| crystal | case | method | remark | result |
|---|---|---|---|---|
| the reaction CH3CH(CH3)NCCH3* → CH3CH(CH2)NCCH3* + H* on Co/Si-terminated CoSi2(110) | - | RPBE//rev-vdW-DF2 | - | transition-state energy relative to the adsorbed reactant 1.01 eV |
| reaction Co(iPr-dad)2* → Co(iPr-dad)* + iPr-dad* on Co/Si-terminated CoSi(100) precovered with 15.4 Si per nm² | 1.56 nm² cell, iPr-dad: 1,4-diisopropyl-1,4-diazabutadiene | RPBE//rev-vdW-DF2 | the surface itself rearranges; an adsorbed state may be short-lived; the barrier may be far too high, as the path may not begin at the reactant's lowest pose; the layer is metastable; only an estimate, as no saddle converged | transition-state energy relative to the adsorbed reactant 1.09 eV |
| reaction Ti(CH3)2Cp2* → Ti(CH3)2(Cp)* + (Cp)* on Si-terminated C54-TiSi2(111) precovered with 7.7 CH3 per nm² | surface cell area 1.82 nm² | r²SCAN+rVV10//rev-vdW-DF2 | the same calculation in rev-vdW-DF2 missed its lab check on clean surfaces' barriers; the surface itself rearranges; only an estimate, as no saddle converged | transition-state energy relative to the adsorbed reactant 2.69 eV; E_a,app (from the gas-phase reactant) 2.06 eV |
| H loss from SiHBr₃* to give SiBr₃* and H* on the Si-terminated (210) facet of HfSi (axis convention b < c < a) | - | rev-vdW-DF2 | this method missed its lab check; it probably has a faster way to split | transition-state energy relative to the adsorbed reactant 0.00 eV; E_a,app (from the gas-phase reactant) -2.06 eV |
| reaction Ru(cymene)(tmm)* → Ru(tmm)* + cymene* on Ru(0001) precovered with 5.0 H per nm² | 1.59 nm² cell, cymene: p-cymene, tmm: trimethylenemethane | RPBE//rev-vdW-DF2 | the search may have missed a lower arrangement of the layer; the saddle is mainly another motion than the bond's breaking; the reactant is unbound in this method, so this means little | transition-state energy relative to the adsorbed reactant 0.76 eV |
| surface reaction CH₂NH* → CH₂* + NH* over Al-terminated D0_23-ZrAl₃(110) | - | RPBE//rev-vdW-DF2 | - | transition-state energy relative to the adsorbed reactant 1.09 eV; E_a,app (from the gas-phase reactant) 0.00 eV |
| reaction NiCp(NO)* → Ni(Cp)* + NO* on Al/Ni-terminated NiAl(110) precovered with 10.7 H per nm² | surface cell area 0.94 nm² | r²SCAN+rVV10//rev-vdW-DF2 | the same calculation in rev-vdW-DF2 missed its lab check on clean surfaces' barriers; the layer rearranges into a higher form than its reference, and a lower one may exist; the barrier may be too high, as the path starts above the reactants' lowest state | transition-state energy relative to the adsorbed reactant 1.01 eV |
| reaction TaH(NH2)Cp2* → Ta(NH2)Cp2* + H* on N-terminated ε-TaN(10-11) | - | optB88-vdW//rev-vdW-DF2 | the same calculation in rev-vdW-DF2 missed its lab check; an adsorbate's ring lies on the surface, and has nearly left its metal | transition-state energy relative to the adsorbed reactant 0.71 eV |
| the reaction NiCl2* → NiCl* + Cl* on Si-terminated NiSi2(111) precovered with 7.8 H per nm² | 1.15 nm² cell | r²SCAN+rVV10//rev-vdW-DF2 | the same calculation in rev-vdW-DF2 missed its lab check on clean surfaces' barriers; the layer rearranges into a higher form than its reference, and a lower one may exist; it may split as it lands | transition-state energy relative to the adsorbed reactant 0.26 eV |
| dissociation of adsorbed MoO₂Cl₂ into adsorbed MoOCl₂ and O on CO-precovered Mo(110) (7.1 CO per nm²) | surface cell area 1.12 nm² | optB88-vdW//rev-vdW-DF2 | the same calculation in rev-vdW-DF2 missed its lab check on clean surfaces' barriers; it may split as it lands | transition-state energy relative to the adsorbed reactant 0.32 eV |
| the reaction Al(CH3CH(CH2)CH3)(hfac)* → Al(CH3CH(CH2)CH3)* + hfac* on Al/Cu-terminated θ-CuAl2(101) | hfac: hexafluoroacetylacetonate | RPBE//rev-vdW-DF2 | the saddle has no imaginary mode on a rigid slab | transition-state energy relative to the adsorbed reactant 1.24 eV |
| dissociation of adsorbed (CH₃)₃CNH₂ into adsorbed CH₃C(CH₂)(CH₃)NH₂ and H on Ir(111) with 1.9 preadsorbed Cp ligands per nm² | surface cell area 1.61 nm² | RPBE//rev-vdW-DF2 | the layer has a lower arrangement that the search missed | transition-state energy relative to the adsorbed reactant 1.21 eV |
| step Al(CH₃CH(CH₂)CH₃)3* ⟶ Al(CH₃CH(CH₂)CH₃)2* + CH₃CH(CH₂)CH₃* over Al-terminated RuAl(100) bearing 3.7 × 10¹⁴ Cl atoms cm⁻² | surface cell area 1.61 nm² | r²SCAN+rVV10//rev-vdW-DF2 | the same calculation in rev-vdW-DF2 missed its lab check on clean surfaces' barriers | transition-state energy relative to the adsorbed reactant 0.84 eV; E_a,app (from the gas-phase reactant) -1.44 eV; E_TS(covered) − E_TS(clean), both relative to the gas phase -0.62 eV |
| the reaction RhCl(CO)2* → Rh(CO)2* + Cl* on Al/Rh-terminated RhAl(110) precovered with 5.9 Cl per nm² | 1.01 nm² cell | RPBE//rev-vdW-DF2 | an adsorbed state may be short-lived; the saddle has no imaginary mode on a rigid slab | transition-state energy relative to the adsorbed reactant 0.00 eV |
| the reaction ZrCp2Cl* → ZrCp2* + Cl* on Si-terminated ZrSi2(021) (axes c < a < b) | - | optB88-vdW//rev-vdW-DF2 | the same calculation in rev-vdW-DF2 missed its lab check | transition-state energy relative to the adsorbed reactant 0.73 eV |
| reaction Hf(CH3O)(MeCp)2(NH3)* → Hf(CH3O)(MeCp)2(NH2)* + H* on Hf/N-terminated HfN(100) | - | rev-vdW-DF2 | this method missed its lab check | transition-state energy relative to the adsorbed reactant 0.46 eV |